1. cyclo[CH(SiCl)CHCHCHCH]* -> cyclo[CH(Si)CHCHCHCH]* + Cl* on Si-terminated NiSi₂(111): rev-vdW-DF2 Cl-Si distance in the transition state (breaking bond) 2.63 Å, magnitude of the transition state's imaginary frequency (rigid slab) 162 cm-1, net Bader charge on the adsorbate in the transition state -1.25 e, zero-point correction to the forward barrier -0.03 eV
2. surface reaction cyclo[CH(SiCl₂)CHCHCHCH]* → cyclo[CH(SiCl)CHCHCHCH]* + Cl* on a CsCl-type RuSi(110) surface terminated by both Ru and Si: rev-vdW-DF2 Cl-Si distance in the transition state (breaking bond) 2.88 Å, magnitude of the transition state's imaginary frequency (rigid slab) 67 cm-1, net Bader charge on the adsorbate in the transition state -0.37 e, zero-point correction to the forward barrier -0.02 eV